Relaxed structures from a DFT study of N on O's site near the interface of SiO2 on the polar faces of GaN

They can include metastable forms and reference structures, such as a clean host or a free molecule. Learned potentials proposed many of the starting structures, and made any amorphous part.

A periodic cell (Ga158H12N151O145Si66, net moment 1 μB), relaxed in HSE06:
532
Lattice="11.0371 11.4701 0 -11.9201 11.4701 0 0.483 -0.349 25.1699" pbc="T T T"
N -9.179 8.861 0.448
N -3.027 7.215 0.518
N 2.276 8.853 0.498
N -3.46 18.673 0.517
N -6.892 11.127 0.618
N 4.575 11.097 0.589
N -2.109 4.19 0.71
N 3.218 5.753 0.718
N 0.108 6.479 0.739
N -6.073 8.024 0.7
N 5.402 8.021 0.681
N -2.541 15.66 0.711
N 2.78 17.211 0.718
N -0.324 17.96 0.726
N -0.782 9.57 0.849
N -5.676 16.359 0.755
N 5.797 16.359 0.754
N -1.216 21.042 0.83
N -1.174 1.198 0.914
N 1.002 3.478 0.859
N -3.767 10.364 0.86
N 7.714 10.353 0.856
N -10.037 11.94 0.855
N 1.44 11.93 0.856
N -1.61 12.667 0.919
N -4.728 13.406 0.911
N 6.742 13.399 0.9
N 0.564 14.946 0.856
N -7.817 14.202 0.972
N 3.657 14.189 0.961
Ga 4.061 9.349 1.234
Ga -7.411 9.361 1.228
Ga -3.475 5.442 1.271
Ga 1.865 7.062 1.293
Ga -1.234 7.74 1.268
Ga 7.194 8.549 1.324
Ga -4.286 8.558 1.334
Ga -10.457 10.098 1.321
Ga 3.273 12.348 1.345
Ga -3.909 16.908 1.273
Ga 1.438 18.542 1.27
Ga -1.669 19.214 1.26
Ga -2.517 2.436 1.44
Ga 2.758 4.008 1.435
Ga -0.369 4.74 1.377
Ga 4.993 6.212 1.375
Ga 1.008 10.101 1.356
Ga -5.17 11.595 1.398
Ga 6.298 11.581 1.362
Ga -8.21 12.364 1.361
Ga -2.947 13.91 1.446
Ga 2.319 15.471 1.434
Ga -0.8 16.218 1.369
Ga 4.55 17.683 1.377
Ga 0.555 1.711 1.504
Ga -2.034 10.899 1.505
Ga 9.446 10.896 1.494
Ga 0.12 13.181 1.505
Ga -6.048 14.665 1.532
Ga 5.425 14.659 1.525
N -7.394 9.326 3.226
N 4.082 9.318 3.229
N -1.676 19.252 3.247
N -0.343 4.727 3.331
N -3.428 5.502 3.259
N 4.978 6.262 3.314
N 1.888 7.049 3.267
N -1.236 7.78 3.255
N -4.296 8.543 3.286
N 7.181 8.537 3.277
N 1.01 10.076 3.305
N 6.298 11.593 3.334
N -8.25 12.368 3.338
N 3.229 12.362 3.33
N -0.78 16.201 3.324
N -3.868 16.971 3.261
N 4.537 17.734 3.316
N 1.451 18.524 3.252
N 0.573 21.546 3.283
N 0.575 1.683 3.423
N 2.759 3.986 3.369
N -2.07 10.852 3.427
N 9.409 10.851 3.417
N -5.177 11.598 3.355
N 0.136 13.154 3.424
N -2.975 13.914 3.396
N 8.499 13.913 3.391
N -6.06 14.668 3.444
N 5.417 14.667 3.437
N 2.319 15.454 3.367
Ga 0.109 6.526 3.914
Ga -2.981 7.266 3.942
Ga -6.073 8.056 3.926
Ga 5.407 8.053 3.926
Ga -9.137 8.822 3.932
Ga 2.34 8.819 3.94
Ga 2.768 17.246 3.947
Ga -0.327 18 3.905
Ga -3.42 18.737 3.936
Ga -1.186 21.017 3.946
Ga -1.2 1.175 4.023
Ga 0.993 3.479 3.999
Ga -2.116 4.244 3.966
Ga -5.172 5.002 3.979
Ga 3.21 5.775 3.954
Ga -0.749 9.545 3.958
Ga -3.852 10.322 3.977
Ga 7.625 10.321 3.962
Ga -6.943 11.087 3.965
Ga 4.537 11.083 3.958
Ga -10.017 11.853 3.967
Ga 1.465 11.855 3.972
Ga -1.638 12.647 4.029
Ga -4.736 13.378 4.014
Ga 6.738 13.371 4.003
Ga -7.845 14.157 4.004
Ga 3.634 14.152 3.998
Ga 0.553 14.951 3.997
Ga -2.551 15.717 3.966
Ga -5.611 16.474 3.982
N 0.992 3.464 5.929
N -2.115 4.246 5.915
N 3.223 5.764 5.898
N 0.119 6.523 5.884
N -2.98 7.278 5.903
N -6.06 8.052 5.897
N 5.42 8.051 5.897
N -9.134 8.83 5.893
N 2.344 8.829 5.899
N -0.739 9.557 5.908
N -3.85 10.325 5.93
N 7.628 10.324 5.919
N -6.94 11.092 5.927
N 4.539 11.09 5.923
N -10.031 11.853 5.919
N 1.448 11.853 5.923
N -4.752 13.388 5.948
N 6.725 13.385 5.94
N 3.629 14.164 5.949
N 0.551 14.935 5.927
N -2.554 15.718 5.915
N -5.621 16.475 5.928
N 5.856 16.474 5.925
N 2.781 17.235 5.893
N -0.32 17.995 5.876
N -3.42 18.749 5.899
N -1.178 21.028 5.898
N -1.639 12.635 5.974
N 9.838 12.635 5.968
N -7.849 14.166 5.953
Ga -0.338 4.732 6.53
Ga 1.9 7.038 6.506
Ga -1.216 7.791 6.54
Ga -2.071 10.821 6.547
Ga 9.408 10.82 6.539
Ga -2.986 13.925 6.537
Ga 8.49 13.923 6.532
Ga 5.41 14.687 6.549
Ga -0.777 16.204 6.528
Ga 1.46 18.51 6.501
Ga -1.655 19.263 6.534
Ga 0.588 1.673 6.562
Ga 2.744 3.996 6.557
Ga -3.433 5.51 6.59
Ga 4.979 6.273 6.572
Ga -4.297 8.548 6.57
Ga 7.183 8.549 6.565
Ga -7.372 9.312 6.572
Ga 4.107 9.312 6.572
Ga 1.009 10.082 6.575
Ga -5.171 11.601 6.568
Ga 6.308 11.599 6.561
Ga -8.275 12.365 6.555
Ga 3.205 12.364 6.553
Ga 0.148 13.145 6.565
Ga -6.068 14.69 6.554
Ga 2.304 15.466 6.552
Ga -3.872 16.982 6.59
Ga 4.536 17.743 6.568
Ga 0.568 21.552 6.571
N 1.924 7.044 8.433
N 1.483 18.514 8.428
N 0.603 1.666 8.518
N 2.714 4.009 8.496
N -0.343 4.713 8.473
N 4.985 6.27 8.534
N -1.221 7.797 8.493
N -4.286 8.556 8.534
N 7.194 8.555 8.53
N -7.355 9.314 8.548
N 4.123 9.313 8.547
N 1.011 10.09 8.55
N -2.049 10.808 8.496
N 9.43 10.808 8.489
N -5.16 11.608 8.524
N 6.319 11.606 8.518
N -8.281 12.37 8.506
N 3.198 12.369 8.504
N 0.161 13.137 8.521
N -3.003 13.923 8.463
N 8.475 13.923 8.459
N -6.08 14.698 8.501
N 5.398 14.698 8.496
N 2.272 15.48 8.492
N -0.783 16.184 8.471
N 4.543 17.741 8.531
N -1.662 19.267 8.488
N 0.57 21.56 8.546
N -3.451 5.509 8.553
N -3.892 16.979 8.553
Ga 0.154 6.518 8.996
Ga -1.656 12.642 9.009
Ga 9.822 12.641 9.005
Ga -0.286 17.989 8.994
Ga -2.112 4.219 9.123
Ga 2.328 8.794 9.139
Ga -6.936 11.132 9.121
Ga 4.543 11.131 9.117
Ga -4.76 13.418 9.127
Ga 6.718 13.417 9.121
Ga -7.874 14.197 9.059
Ga 3.604 14.197 9.054
Ga -2.552 15.691 9.123
Ga 1.887 20.264 9.135
Ga 0.971 3.457 9.181
Ga 3.21 5.771 9.175
Ga -2.972 7.282 9.196
Ga -6.021 8.023 9.202
Ga 5.458 8.024 9.2
Ga -0.735 9.542 9.205
Ga -3.809 10.34 9.163
Ga 7.67 10.339 9.159
Ga -10.018 11.864 9.221
Ga 1.461 11.864 9.222
Ga 0.531 14.929 9.18
Ga -5.659 16.453 9.237
Ga 5.818 16.453 9.234
Ga 2.769 17.241 9.171
Ga -3.413 18.752 9.193
Ga -1.176 21.012 9.2
N 0.22 6.52 10.861
N -1.69 12.654 10.884
N 9.789 12.653 10.88
N -7.935 14.228 10.942
N 3.543 14.229 10.937
N -0.222 17.99 10.859
N -2.126 4.207 11.06
N 3.224 5.765 11.098
N 2.371 8.802 11.088
N -3.74 10.369 11.11
N 7.74 10.368 11.105
N -6.947 11.15 11.106
N 4.532 11.15 11.101
N -4.798 13.428 11.075
N 6.681 13.427 11.067
N -2.566 15.677 11.06
N 2.783 17.236 11.095
N 1.929 20.27 11.082
N 0.893 3.428 11.202
N -2.973 7.272 11.172
N -5.997 8.052 11.221
N 5.483 8.052 11.218
N -0.689 9.486 11.246
N 0.452 14.899 11.201
N -5.705 16.425 11.25
N 5.773 16.426 11.246
N -3.414 18.74 11.171
N -1.13 20.956 11.242
N -9.993 11.876 11.277
N 1.486 11.876 11.277
Ga -7.355 9.339 11.461
Ga 4.126 9.34 11.461
Ga -0.379 4.843 11.595
Ga 8.478 13.885 11.649
Ga -0.819 16.313 11.594
Ga 0.431 1.572 11.69
Ga -1.133 7.595 11.66
Ga -1.941 10.909 11.667
Ga 9.537 10.909 11.664
Ga -5.123 11.631 11.691
Ga 6.357 11.631 11.685
Ga -8.177 12.517 11.726
Ga 3.302 12.518 11.717
Ga -0.01 13.043 11.692
Ga -3 13.886 11.653
Ga -6.204 14.589 11.72
Ga 5.276 14.591 11.712
Ga -1.574 19.066 11.658
Ga 2.712 3.997 11.782
Ga -3.462 5.451 11.764
Ga 1.89 7 11.775
Ga 2.271 15.468 11.78
Ga -3.902 16.919 11.766
Ga 1.449 18.47 11.773
Ga -4.211 8.623 11.88
Ga 7.269 8.622 11.877
Ga 1.095 10.035 11.921
Ga 0.654 21.504 11.914
Ga 4.912 6.268 11.951
Ga 4.469 17.737 11.952
O -0.852 6.045 13.045
O -1.291 17.514 13.046
O -0.951 11.812 13.167
O 10.523 11.809 13.166
O -7.05 13.532 13.206
O 4.447 13.547 13.196
H 2.719 3.929 13.312
H 1.668 6.944 13.289
H 2.276 15.403 13.31
H 1.231 18.412 13.287
O -5.261 11.337 13.436
O 6.21 11.323 13.427
O -2.958 13.478 13.418
O 8.511 13.472 13.412
O -3.293 5.319 13.554
O -3.725 16.769 13.555
O -4.079 8.965 13.669
O 7.401 8.958 13.666
O -9.981 9.775 13.656
O 1.48 9.778 13.668
O 4.797 6.384 13.775
O 4.35 17.851 13.778
Si -1.873 5.585 14.236
Si -2.08 12.413 14.237
Si 9.391 12.409 14.234
Si -2.308 17.049 14.238
Si -4.395 10.383 14.391
Si 7.079 10.376 14.385
O -2.964 11.136 14.726
O 8.506 11.133 14.722
Si -6.966 13.903 14.809
Si 4.525 13.915 14.8
O -8.312 8.073 14.919
O 3.171 8.084 14.904
Si -9.083 9.491 14.947
Si 2.395 9.499 14.947
O -5.856 15.104 14.876
O 5.627 15.12 14.886
O -1.336 4.256 14.955
O -7.919 10.631 14.975
O 3.555 10.644 14.963
O -1.76 15.731 14.967
Si 3.935 6.676 15.108
Si 3.498 18.14 15.118
O 2.817 5.496 15.303
O -1.847 6.829 15.272
O -8.405 14.403 15.345
O 3.076 14.395 15.327
O 2.383 16.958 15.322
O -2.298 18.298 15.267
O -0.888 1.689 15.447
O -1.319 13.159 15.45
O 0.984 3.508 15.661
O -5.355 10.267 15.705
O 6.115 10.262 15.696
O -6.504 12.675 15.738
O 4.996 12.683 15.715
O 0.551 14.977 15.702
Si -0.58 3.211 15.92
Si 2.487 4.041 15.923
Si -1.017 14.679 15.934
Si 2.061 15.499 15.936
O -4.086 5.834 16.042
Si -6.729 11.085 15.98
Si 4.75 11.098 15.962
O -4.544 17.306 16.029
Si -5.137 15.781 16.162
Si 6.351 15.781 16.177
O 1.552 9.56 16.313
O 1.091 21.033 16.297
Si -2.94 6.939 16.443
Si -3.395 18.408 16.435
O -6.672 6.773 16.526
O 4.791 6.777 16.523
O -3.27 8.514 16.673
O 8.194 8.513 16.664
O -4.011 14.765 16.704
O 7.473 14.759 16.714
O -0.953 9.842 16.874
O -1.415 21.328 16.853
O -6.29 15.911 17.297
O 5.204 15.913 17.316
O -1.113 3.353 17.459
O 2.587 4.158 17.508
Si -2.433 9.637 17.504
Si 0.523 9.596 17.527
Si 9.029 9.642 17.49
O -7.217 10.803 17.494
O 4.255 10.848 17.477
O -1.567 14.81 17.469
O 2.207 15.59 17.519
Si 0.055 21.053 17.505
O -3.338 10.964 17.691
O 8.127 10.97 17.68
Si 5.282 5.934 17.841
O -2.337 6.462 17.865
Si 4.852 17.409 17.852
O -2.796 17.927 17.856
Si -2.636 3.202 18.047
Si -3.096 14.669 18.044
O 0.093 19.632 18.301
O 0.594 8.198 18.363
O -10.569 10.788 18.524
O 0.921 10.826 18.521
O -4.85 6.429 18.686
O 6.613 6.426 18.672
O -3.348 13.286 18.82
O 8.173 13.287 18.825
Si 2.762 4.875 18.923
O 4.08 5.822 18.907
Si 2.33 16.347 18.92
O 3.641 17.306 18.911
O -2.08 9.194 19.026
O 9.387 9.195 19.009
Si -7.019 11.276 19.028
Si 4.465 11.323 19.007
Si -3.888 11.778 18.995
Si 7.595 11.791 18.987
O -3.097 4.361 19.092
Si -3.317 5.968 19.061
O 6.006 11.77 19.133
O -3.555 15.828 19.088
Si -3.777 17.435 19.051
O -5.474 11.713 19.16
O 1.036 17.273 19.204
O 1.494 5.819 19.263
O -7.899 12.613 19.29
O 3.58 12.652 19.297
Si 0.555 18.766 19.593
Si 1.04 7.319 19.653
O 2.938 3.644 19.932
O -7.438 10.032 20.007
O 4.056 10.061 19.961
Si -10.715 11.328 20.05
O 2.498 15.145 19.964
Si 0.774 11.355 20.05
O 1.825 19.517 20.246
O 1.659 1.398 20.258
O 2.322 8.048 20.324
O -3.293 11.091 20.343
O 8.167 11.08 20.332
O 1.215 12.896 20.265
Si -8.778 13.559 20.277
Si 2.7 13.586 20.295
O -2.842 6.623 20.449
Si -2.02 10.107 20.369
Si 9.444 10.1 20.358
O -3.316 18.091 20.442
O -0.75 11.094 20.493
O 10.71 11.092 20.483
O -0.687 18.597 20.642
O -0.215 7.159 20.687
Si -8.601 9.373 20.94
Si 2.922 9.423 20.94
O -9.78 10.471 21.042
O 1.725 10.5 21.033
Si -1.691 7.372 21.308
Si -2.148 18.828 21.289
O -1.988 8.956 21.486
O -2.433 20.414 21.47
O -7.971 13.66 21.669
O 3.494 13.667 21.695
O 4.989 11.563 22.288
O -6.564 11.525 22.353
O -8.233 8.933 22.466
N 3.34 9.155 22.603
O -1.826 6.764 22.828
Si 4.396 12.947 22.806
Si -7.1 12.957 22.812
O -2.267 18.213 22.808
O 5.831 8.917 23.345
O -5.75 8.97 23.426
O 4.945 4.541 23.498
O 4.5 16.001 23.481
O 0.698 19.115 23.522
O -1.704 2.237 23.626
O -3.118 4.423 23.647
O -0.424 4.593 23.553
O 2.338 5.037 23.568
O 1.146 7.62 23.55
O -5.906 13.74 23.584
O -2.123 13.705 23.625
O 5.562 13.739 23.609
O -3.549 15.881 23.648
O -0.856 16.07 23.559
O 1.897 16.517 23.565
O 1.112 1.179 23.747
O 6.984 6.546 23.673
O -4.508 6.578 23.665
Ga 5.559 10.643 23.722
O 4.255 6.955 23.796
O -3.163 8.645 23.843
O 8.356 8.624 23.848
Ga -5.878 10.71 23.794
O 9.884 10.665 23.837
O -4.134 11.231 23.83
O 7.305 11.195 23.844
O 0.69 12.657 23.752
O 3.822 18.409 23.825
Si 1.862 20.17 23.786
Ga 0.77 5.878 23.95
Si -2.954 7.061 23.948
Si 2.28 8.689 23.874
O -9.822 10.198 23.882
O 1.572 10.175 23.896
O -1.573 10.658 23.851
O 3.275 12.418 23.932
Ga 0.334 17.368 23.936
Si -3.381 18.509 23.944
O -8.232 12.511 23.954
Ga -5.313 15.493 23.972
Ga 6.158 15.493 23.972
Ga -0.634 0.897 24.109
Si -1.693 3.773 24.057
Si 3.778 5.41 24.092
Si -5.745 7.571 24.101
Si 5.748 7.551 24.081
Ga -1.057 12.365 24.114
Si -2.121 15.241 24.058
Si 3.342 16.871 24.091
Si -3.038 10.175 24.264
Si 8.428 10.161 24.256
Si -9.611 11.747 24.267
Si 1.865 11.722 24.266
H 1.492 3.072 25.008
H -0.345 9.348 25.004
H 7.193 13.02 25.045
H 1.053 14.538 25.005
H -0.789 20.812 24.985
H -4.272 13.02 25.057
H -7.247 13.867 25.128
H 4.242 13.86 25.118
